First-principles data

crystal & system & method & remark & result \\
\hline
single Ir atom adsorbed on Cu(111) at a biaxial strain of −1.5% & - & transition-state theory on PBEsol with r²SCAN+rVV10's prefactor & not checked against measurements; only a scale, as the barrier is under 3 kT & rate constant k_hop(250 °C) per path, easiest direction 2.3e+11 s⁻¹; rate constant k_hop(400 °C) per path, easiest direction 3.7e+11 s⁻¹ \\
nitrided SiO2 on the 4H-SiC{0001} faces & C atom (bonded to 4 Si at 1.87 to 1.93 Å; 1.9 Å from the defect's centre; 1.3 Å into the 4H-SiC from the interface at the Si face (0001) of 4H-SiC) at a Si dangling bond (backed by three C) (charge 0; spin moment 1 μB; 0.7 Å into the 4H-SiC from the interface at the Si face (0001) of 4H-SiC) in a stack & PBEsol ΔSCF on HSE06 geometries & atoms' shifts narrowly missed their lab check; one small model of the interface; the mean of any spin-split line & EB(C 1s) − ⟨EB⟩(C 1s inside defect-free 4H-SiC) 0.27 eV \\